[r²SCAN] AlN (aluminum nitride), cobalt at an interstitial site (Co_i) (remark: this charge state isn't settled): dNN(Co–N) at q = +2 = 2.01 angstrom
[r²SCAN] GaN (gallium nitride), cobalt substitutional on gallium (Co_Ga) (remark: this charge state isn't settled): dNN(Co–N) at q = +1 = 1.90 angstrom, distance of the Co atom from the lattice site, charge +1 = 0.00 angstrom
[r2SCAN+rVV10] h-boron nitride, cobalt at an interstitial site (Co_i): dNN(Co–N) at q = +1 = 2.24 angstrom, dNN(Co–B) at q = 0 = 2.05 angstrom, dNN(Co–B) at q = -1 = 1.92 angstrom
[r²SCAN] monoclinic Al3YN4 (Cm), cobalt substitutional on yttrium (Co_Y), alloy with ordered site occupancies: dNN(Co–N) at q = +2 = 1.75 angstrom, distance of the Co atom from the lattice site, charge +2 = 0.02 angstrom, dNN(Co–N) at q = -1 = 1.98 angstrom, distance of the Co atom from the lattice site, charge -1 = 0.07 angstrom